DFT results

paratellurite (TeO2), (112)-oriented surface; r2SCAN; specific surface energy: 0.53 J/m2
Zn5O2F6 (space group P4332); HSE06; formation energy per atom: -2.15 eV atom⁻¹